RuPb2 (space group I4/mcm) / PBEsol / mean atomic volume 21.3 Å³/atom
trigonal BaScHg2Al2 (space group P-3m1) / PBEsol / compression modulus 58 GPa